First-principles data

1. solid Ga(py)Br3, molecular crystal, space group P21/c, 4 formula units per primitive cell: r²SCAN-D4//rev-vdW-DF2 (remark: the same calculation in rev-vdW-DF2 missed its lab check on differences between like compounds) vibrationless sublimation energy Δ_subE at 0 K 109.8 kJ mol⁻¹, heat of sublimation at 298 K (approximated as static energy − 2RT) 104.8 kJ mol⁻¹, D4 dispersion correction to the static sublimation energy 50.1 kJ mol⁻¹
2. solid Co(C6H10)(C5H5) (C6H10 has SMILES C=CCCC=C), molecular crystal, space group Pc, 2 formula units per primitive cell, an ordered model of a disordered crystal: r²SCAN+rVV10//rev-vdW-DF2 (remark: the same calculation in rev-vdW-DF2 missed its lab check on differences between like compounds) vibrationless sublimation energy Δ_subE at 0 K 93.8 kJ mol⁻¹, heat of sublimation at 298 K (approximated as static energy − 2RT) 88.9 kJ mol⁻¹
3. solid Pb(acac)2, molecular crystal, space group P21/c, 4 formula units per primitive cell: r²SCAN-D4//rev-vdW-DF2 (remark: the same calculation in rev-vdW-DF2 missed its lab check on differences between like compounds) vibrationless sublimation energy Δ_subE at 0 K 122.0 kJ mol⁻¹, Δ_subH at 298 K 117.7 kJ mol⁻¹, D4 dispersion correction to the static sublimation energy 65.8 kJ mol⁻¹
4. solid Ta(acac)(OMe)4, molecular crystal, space group Pbca, 8 formula units per primitive cell: r²SCAN-D4//rev-vdW-DF2 (remark: the same calculation in rev-vdW-DF2 missed its lab check on differences between like compounds) vibrationless sublimation energy Δ_subE at 0 K 118.3 kJ mol⁻¹, heat of sublimation at 298 K (approximated as static energy − 2RT) 113.3 kJ mol⁻¹, D4 dispersion correction to the static sublimation energy 60.4 kJ mol⁻¹
5. solid Al(C7H9N)Cl3 (C7H9N has SMILES Cc1cncc(C)c1), molecular crystal, space group P-1, 2 formula units per primitive cell, hypothetical packing copied from the Ga analogue: r²SCAN+rVV10//rev-vdW-DF2 (remark: the same calculation in rev-vdW-DF2 missed its lab check on differences between like compounds) vibrationless sublimation energy Δ_subE at 0 K 125.4 kJ mol⁻¹, Δ_subH at 298 K 118.8 kJ mol⁻¹
6. solid W(C4H6)(CO)4 (C4H6 has SMILES C=CC=C), molecular crystal, space group P-1, 2 formula units per primitive cell, hypothetical packing copied from the Cr analogue: rev-vdW-DF2 (remark: this method missed its lab check on differences between like compounds; this functional's sublimation energies depend on the pseudopotentials) vibrationless sublimation energy Δ_subE at 0 K 88.0 kJ mol⁻¹, Δ_subH at 298 K 82.5 kJ mol⁻¹, energy required to separate the crystal into isolated molecules frozen at their crystal geometry 90.4 kJ mol⁻¹, molecular relaxation energy (gas-phase minimum minus isolated molecule at its crystal geometry) -2.4 kJ mol⁻¹
7. solid Ga(CH2SiMe3)3 (CH2SiMe3 has SMILES C[Si](C)(C)[CH2-]), molecular crystal, space group P-1, 2 formula units per primitive cell, hypothetical packing copied from the In analogue: r²SCAN-D4//rev-vdW-DF2 (remark: the same calculation in rev-vdW-DF2 missed its lab check on differences between like compounds) vibrationless sublimation energy Δ_subE at 0 K 96.6 kJ mol⁻¹, heat of sublimation at 298 K (approximated as static energy − 2RT) 91.6 kJ mol⁻¹, D4 dispersion correction to the static sublimation energy 79.0 kJ mol⁻¹
8. solid Al(py)Cl3, molecular crystal, space group P21/c, 4 formula units per primitive cell, hypothetical packing copied from the Ga analogue: r²SCAN+rVV10//rev-vdW-DF2 (remark: the same calculation in rev-vdW-DF2 missed its lab check on differences between like compounds) vibrationless sublimation energy Δ_subE at 0 K 117.0 kJ mol⁻¹, heat of sublimation at 298 K (approximated as static energy − 2RT) 112.0 kJ mol⁻¹
9. solid Al(C11H22N3Si2)(Me)2 (C11H22N3Si2 has SMILES C[Si](C)(C)[N-]c1cccc(N[Si](C)(C)C)n1), molecular crystal, space group P21/c, 4 formula units per primitive cell: PBE0-D4//rev-vdW-DF2 (remark: the same calculation in rev-vdW-DF2 missed its lab check on differences between like compounds) vibrationless sublimation energy Δ_subE at 0 K 109.6 kJ mol⁻¹, heat of sublimation at 298 K (approximated as static energy − 2RT) 104.7 kJ mol⁻¹, D4 dispersion correction to the static sublimation energy 120.9 kJ mol⁻¹
10. solid phase of Ho(C5H5)3, molecules joined by long bonds, space group P21/c, 8 formula units per primitive cell: r²SCAN+rVV10//rev-vdW-DF2 (remark: the same calculation in rev-vdW-DF2 missed its lab check on differences between like compounds) vibrationless sublimation energy Δ_subE at 0 K 137.5 kJ mol⁻¹, heat of sublimation at 298 K (approximated as static energy − 2RT) 132.6 kJ mol⁻¹
11. solid Au(C11H20N2)(Me) (C11H20N2 has SMILES CC(C)(C)n1[c-][n+](C(C)(C)C)cc1), molecular crystal, space group P21/c, 8 formula units per primitive cell: rev-vdW-DF2 (remark: this method missed its lab check on differences between like compounds; this functional's sublimation energies depend on the pseudopotentials) vibrationless sublimation energy Δ_subE at 0 K 117.3 kJ mol⁻¹, heat of sublimation at 298 K (approximated as static energy − 2RT) 112.4 kJ mol⁻¹, energy required to separate the crystal into isolated molecules frozen at their crystal geometry 120.5 kJ mol⁻¹, molecular relaxation energy (gas-phase minimum minus isolated molecule at its crystal geometry) -3.1 kJ mol⁻¹
12. sublimation Zn2(S2CNEt2)2(Et)2(s) → Zn2(S2CNEt2)2(Et)2(g), molecular crystal, space group P21/c, 2 formula units per primitive cell: r²SCAN+rVV10//rev-vdW-DF2 (remark: the same calculation in rev-vdW-DF2 missed its lab check on differences between like compounds) vibrationless sublimation energy Δ_subE at 0 K 173.2 kJ mol⁻¹, Δ_subH at 298 K 170.4 kJ mol⁻¹
13. solid W(C16H20)H2 (C16H20 has SMILES CC(C)(c1ccc[cH-]1)C(C)(C)c1ccc[cH-]1), molecular crystal, space group C2/c, 4 formula units per primitive cell, hypothetical packing copied from the Mo analogue: rev-vdW-DF2 (remark: this method missed its lab check on differences between like compounds; this functional's sublimation energies depend on the pseudopotentials) vibrationless sublimation energy Δ_subE at 0 K 124.5 kJ mol⁻¹, heat of sublimation at 298 K (approximated as static energy − 2RT) 119.5 kJ mol⁻¹, energy required to separate the crystal into isolated molecules frozen at their crystal geometry 126.5 kJ mol⁻¹, molecular relaxation energy (gas-phase minimum minus isolated molecule at its crystal geometry) -2.0 kJ mol⁻¹
14. solid Zr(C13H14Si)(NMe2)2 (C13H14Si has SMILES c1c[cH-]c([Si]2(c3cc[cH-]c3)CCC2)c1), molecular crystal, space group P-1, 2 formula units per primitive cell: r²SCAN+rVV10//rev-vdW-DF2 (remark: the same calculation in rev-vdW-DF2 missed its lab check on differences between like compounds) vibrationless sublimation energy Δ_subE at 0 K 130.2 kJ mol⁻¹, heat of sublimation at 298 K (approximated as static energy − 2RT) 125.3 kJ mol⁻¹
15. solid Cu(C10H19N2)2 (C10H19N2 has SMILES C[N-]C(C)=CC(C)=NCC(C)C), molecular crystal, space group C2/c, 2 formula units per primitive cell: PBE0-D4//rev-vdW-DF2 (remark: the same calculation in rev-vdW-DF2 missed its lab check on differences between like compounds) vibrationless sublimation energy Δ_subE at 0 K 114.8 kJ mol⁻¹, heat of sublimation at 298 K (approximated as static energy − 2RT) 109.8 kJ mol⁻¹, D4 dispersion correction to the static sublimation energy 133.7 kJ mol⁻¹
16. solid Zr(C6H8B)(C7H7) (C6H8B has SMILES CB1C=C[CH-]C=C1, C7H7 has SMILES C1=CC=C[CH-]C=C1), molecular crystal, space group Pbca, 8 formula units per primitive cell: r²SCAN+rVV10//rev-vdW-DF2 (remark: the same calculation in rev-vdW-DF2 missed its lab check on differences between like compounds) vibrationless sublimation energy Δ_subE at 0 K 121.2 kJ mol⁻¹, heat of sublimation at 298 K (approximated as static energy − 2RT) 116.2 kJ mol⁻¹
17. solid Ru(C5F5)(C5H5) (C5F5 has SMILES Fc1c(F)c(F)[c-](F)c1F), molecular crystal, space group P21/m, 2 formula units per primitive cell, hypothetical packing copied from the Fe analogue: PBE0-D4//rev-vdW-DF2 (remark: the same calculation in rev-vdW-DF2 missed its lab check on differences between like compounds) vibrationless sublimation energy Δ_subE at 0 K 71.7 kJ mol⁻¹, Δ_subH at 298 K 66.1 kJ mol⁻¹, D4 dispersion correction to the static sublimation energy 76.2 kJ mol⁻¹
18. solid Al(C11H20N2)(Me)3 (C11H20N2 has SMILES CC(C)(C)n1[c-][n+](C(C)(C)C)cc1), molecular crystal, space group P21/c, 4 formula units per primitive cell: r²SCAN+rVV10//rev-vdW-DF2 (remark: the same calculation in rev-vdW-DF2 missed its lab check on differences between like compounds) vibrationless sublimation energy Δ_subE at 0 K 126.8 kJ mol⁻¹, heat of sublimation at 298 K (approximated as static energy − 2RT) 121.8 kJ mol⁻¹
19. solid Ca(diglyme)(C2H12B2N)2 (C2H12B2N has SMILES [BH3-][N+]([BH3-])(C)C), molecular crystal, space group Pnma, 4 formula units per primitive cell: r²SCAN-D4//rev-vdW-DF2 (remark: the same calculation in rev-vdW-DF2 missed its lab check on differences between like compounds) vibrationless sublimation energy Δ_subE at 0 K 127.7 kJ mol⁻¹, heat of sublimation at 298 K (approximated as static energy − 2RT) 122.7 kJ mol⁻¹, D4 dispersion correction to the static sublimation energy 68.2 kJ mol⁻¹
20. solid Fe(C5H5)2, molecular crystal, space group P21/c, 2 formula units per primitive cell: PBE0-D4//rev-vdW-DF2 (remark: the same calculation in rev-vdW-DF2 missed its lab check on differences between like compounds) vibrationless sublimation energy Δ_subE at 0 K 70.8 kJ mol⁻¹, Δ_subH at 298 K 65.6 kJ mol⁻¹, D4 dispersion correction to the static sublimation energy 78.7 kJ mol⁻¹
21. solid Nb(dmamp)2(NtBu)Cl, molecular crystal, space group P21/c, 4 formula units per primitive cell, hypothetical packing copied from the Ta analogue: r²SCAN+rVV10//rev-vdW-DF2 (remark: the same calculation in rev-vdW-DF2 missed its lab check on differences between like compounds) vibrationless sublimation energy Δ_subE at 0 K 128.2 kJ mol⁻¹, heat of sublimation at 298 K (approximated as static energy − 2RT) 123.2 kJ mol⁻¹
22. sublimation 1/2 Rh2(C8H10F3N2)4(s) → RhC16F6H20N4(g) (C8H10F3N2 has SMILES CC(C)(C)c1cc(C(F)(F)F)[n-]n1), molecular crystal, space group I41/a, 2 formula units per primitive cell, an ordered model of a disordered crystal: PBE0-D4//rev-vdW-DF2 (remark: the same calculation in rev-vdW-DF2 missed its lab check on differences between like compounds) vibrationless sublimation energy Δ_subE at 0 K 338.2 kJ mol⁻¹, heat of sublimation at 298 K (approximated as static energy − 2RT) 333.3 kJ mol⁻¹
23. solid phase of W(C2H4)2(CO)4, molecular crystal, space group Aea2, 2 formula units per primitive cell: r²SCAN+rVV10//rev-vdW-DF2 (remark: the same calculation in rev-vdW-DF2 missed its lab check on differences between like compounds) vibrationless sublimation energy Δ_subE at 0 K 84.8 kJ mol⁻¹, Δ_subH at 298 K 79.1 kJ mol⁻¹
24. solid Ga(thf)Cl3, molecular crystal, space group P21/m, 2 formula units per primitive cell: PBE0-D4//rev-vdW-DF2 (remark: the same calculation in rev-vdW-DF2 missed its lab check on differences between like compounds) vibrationless sublimation energy Δ_subE at 0 K 94.1 kJ mol⁻¹, Δ_subH at 298 K 88.9 kJ mol⁻¹, D4 dispersion correction to the static sublimation energy 80.9 kJ mol⁻¹
25. solid MoF6, molecular crystal, space group Pnma, 4 formula units per primitive cell: r²SCAN-D4//rev-vdW-DF2 (remark: the same calculation in rev-vdW-DF2 missed its lab check on differences between like compounds; the volume may be wrong, to judge by measurements) vibrationless sublimation energy Δ_subE at 0 K 42.6 kJ mol⁻¹, Δ_subH at 298 K 37.6 kJ mol⁻¹, D4 dispersion correction to the static sublimation energy 20.7 kJ mol⁻¹
26. the sublimation 1/2 Al2(C7H10NO)2(Me)4(s) → AlC9H16NO(g) (C7H10NO has SMILES [O-]N=C1CC2CCC1C2), molecular crystal, space group C2/c, 2 formula units per primitive cell: rev-vdW-DF2 (remark: this method missed its lab check on differences between like compounds; this functional's sublimation energies depend on the pseudopotentials) vibrationless sublimation energy Δ_subE at 0 K 173.8 kJ mol⁻¹, heat of sublimation at 298 K (approximated as static energy − 2RT) 168.8 kJ mol⁻¹
27. solid Ti(mmp)2(OtBu)2, molecular crystal, space group P212121, 4 formula units per primitive cell, hypothetical packing copied from the Hf analogue, an ordered model of a disordered crystal: r²SCAN-D4//rev-vdW-DF2 (remark: the same calculation in rev-vdW-DF2 missed its lab check on differences between like compounds) vibrationless sublimation energy Δ_subE at 0 K 106.6 kJ mol⁻¹, heat of sublimation at 298 K (approximated as static energy − 2RT) 101.6 kJ mol⁻¹, D4 dispersion correction to the static sublimation energy 80.0 kJ mol⁻¹
28. solid Ta(C5H10N)5 (C5H10N has SMILES C1CC[N-]CC1), molecular crystal, space group P21/c, 4 formula units per primitive cell: rev-vdW-DF2 (remark: this method missed its lab check on differences between like compounds; this functional's sublimation energies depend on the pseudopotentials) vibrationless sublimation energy Δ_subE at 0 K 152.7 kJ mol⁻¹, heat of sublimation at 298 K (approximated as static energy − 2RT) 147.7 kJ mol⁻¹, energy required to separate the crystal into isolated molecules frozen at their crystal geometry 161.6 kJ mol⁻¹, molecular relaxation energy (gas-phase minimum minus isolated molecule at its crystal geometry) -8.9 kJ mol⁻¹
29. the sublimation 1/3 Al3(C4H9O)3Cl6(s) → AlC4Cl2H9O(g) (C4H9O has SMILES CCCC[O-]), molecular crystal, space group P-1, 4 formula units per primitive cell, an ordered model of a disordered crystal: PBE0-D4//rev-vdW-DF2 (remark: the same calculation in rev-vdW-DF2 missed its lab check on differences between like compounds) vibrationless sublimation energy Δ_subE at 0 K 218.6 kJ mol⁻¹, heat of sublimation at 298 K (approximated as static energy − 2RT) 213.7 kJ mol⁻¹
30. solid Zr(C13H14)Br2 (C13H14 has SMILES CC(C)(c1ccc[cH-]1)c1ccc[cH-]1), molecular crystal, space group P21/m, 2 formula units per primitive cell: r²SCAN-D4//rev-vdW-DF2 (remark: the same calculation in rev-vdW-DF2 missed its lab check on differences between like compounds) vibrationless sublimation energy Δ_subE at 0 K 107.0 kJ mol⁻¹, Δ_subH at 298 K 103.0 kJ mol⁻¹, D4 dispersion correction to the static sublimation energy 58.7 kJ mol⁻¹
31. solid Ba(C11H21N2)2 (C11H21N2 has SMILES CC(=CC(C)=NC(C)C)[N-]C(C)C), molecular crystal, space group C2/c, 2 formula units per primitive cell, hypothetical packing copied from the Sr analogue: PBE0-D4//rev-vdW-DF2 (remark: the same calculation in rev-vdW-DF2 missed its lab check on differences between like compounds) vibrationless sublimation energy Δ_subE at 0 K 124.2 kJ mol⁻¹, heat of sublimation at 298 K (approximated as static energy − 2RT) 119.2 kJ mol⁻¹, D4 dispersion correction to the static sublimation energy 152.1 kJ mol⁻¹
32. solid Bi(Me)3, molecular crystal, space group P-1, 2 formula units per primitive cell: PBE0-D4//rev-vdW-DF2 (remark: the same calculation in rev-vdW-DF2 missed its lab check on differences between like compounds) vibrationless sublimation energy Δ_subE at 0 K 51.8 kJ mol⁻¹, Δ_subH at 298 K 47.5 kJ mol⁻¹, D4 dispersion correction to the static sublimation energy 57.1 kJ mol⁻¹